Calculated properties

- ZnNi2Se4 (I41/amd), Ga substituting for Zn, 1 in 4: PET-OMat-S (machine-learned potential) substitution energy E_sub -0.04 eV
- Sc5SbTe4 (I4/m), Br substituting for Te, 1 in 12: PET-OMat-S (machine-learned potential) substitution energy E_sub 0.43 eV
- Zr₄SnS₈ (R3̄m), Ta_Zr defect (site 1 of 2), 1 out of 8: r2SCAN substitution energy E_sub 2.41 eV
- CsCaAt₃ (P6₃/mmc), Ba_Cs defect, 1 out of 6: r²SCAN+rVV10 (remark: doubtful: it includes the strain energy of another functional's geometry) substitution energy E_sub 1.66 eV
- LaCuNiGe₂ (Cmme), Al_Ge defect (5-fold site), 1 out of 12: PBEsol substitution energy E_sub 0.79 eV
- Ruddlesden-Popper Ba2SnO4 (I4/mmm), Pd substituting for Sn, 1 in 5: LDA (remark: doubtful: it includes the strain energy of another functional's geometry) substitution energy E_sub 4.03 eV
- Hf₂TiSiC₄ (P3m1), Sc_Ti defect, 1 out of 4: PET-OMat-S (machine-learned potential) substitution energy E_sub 0.79 eV
- Ga3Al5N4P4 (Pm), Ge substituting for Ga (next to 3 N and 1 P), 1 in 6: r2SCAN substitution energy E_sub 1.38 eV
- Mg6ZnAl (P-6m2), Hg substituting for Al, 1 in 6: r2SCAN substitution energy E_sub -0.72 eV
- Pt₂Pd₃ (I4/mmm), Au_Pd defect (next to 8 Pd and 4 Pt), 1 out of 15: SOGGA (remark: doubtful: it includes the strain energy of another functional's geometry) substitution energy E_sub 0.03 eV
- GaAl₂P₃ (P3m1), B_Ga defect (site 2 of 2), 1 out of 8: OFR2 (remark: doubtful: it includes the strain energy of another functional's geometry) substitution energy E_sub 1.39 eV
- rhombohedral LaAlO₃ (R3̄c), Sn_Al defect, 1 out of 8: PET-OMat-S+D3(BJ) (machine-learned potential) substitution energy E_sub 5.43 eV
- MnFeRh4Al2 (P4/mmm), Ag substituting for Rh, 1 in 16: PET-OMat-S (machine-learned potential) substitution energy E_sub 1.56 eV
- PtPd₃Al₃Si (R3), Ni_Pt defect, 1 out of 4: MACE-MPA-0 (machine-learned potential) substitution energy E_sub 0.93 eV
- Sn₃Ge₅ (Pmm2), Bi_Sn defect (site 1 of 3), 1 out of 12: MACE-MPA-0 (machine-learned potential) substitution energy E_sub 0.49 eV
- CuBO₂ (I4̄2d), Pb_B defect, 1 out of 10: PBEsol substitution energy E_sub 5.37 eV